- alpha-quartz SiO2 (space group P3221), Se on O's site, charge +1, spin 1/2, about C1 symmetry: r²SCAN on HSE06 geometries net spin on all the O atoms 0.22 electrons, net spin on all the Se atoms 0.78 electrons, net spin on all the Si atoms -0.01 electrons
- amorphous InGaZnO4 (cooled at 270 K/ps), O atom (neighbours Zn at 1.98 Å (which has 4 O), Zn at 1.98 Å (5 O), In at 2.08 Å (4 O), Zn at 2.19 Å (4 O); 3.14 Å from the defect) at an O vacancy holding one H (charge -1; as H on metal; the missing O was bonded to 2 In and 1 Ga; nearest metals Ga at 1.6 Å, In at 2.1 Å, In at 2.7 Å, Ga at 3.5 Å and Ga at 3.6 Å): HSE06 ΔSCF on r²SCAN geometries (remark: not checked against measurements; a learned potential made the glass; it may ionize in a larger cell; metals trap two of the electrons, and in HSE06 such forms are almost never as stable as charge +1; without the cell's charged background, about 0.2 eV higher per unit of positive charge) core-level O 1s binding-energy shift (relative to its element's mean in the defect-free film) -0.41 eV